| formula | case | theory | remark | transition level above valence band of InP (0/-1) [eV] | transition level below conduction band of InP (0/-1) [eV] | transition level above valence band of amorphous Al2O3 (0/-1) [eV] | transition level below conduction band of amorphous Al2O3 (0/-1) [eV] |
|---|---|---|---|---|---|---|---|
| H interstitial near the interface between Al$_2$O$_3$ and In-terminated InP(001) | 1.7 Å into the InP from interface 2, the lower cation-terminated (001) face of InP against Al2O3, bonded to 1 P at charge +1, bonded to 1 P at charge -1 | HSE06 | one site in one model; a metastable level; its depth differs with its charge; this method missed its lab check | 1.32 | 0.00 | 2.62 | 2.82 |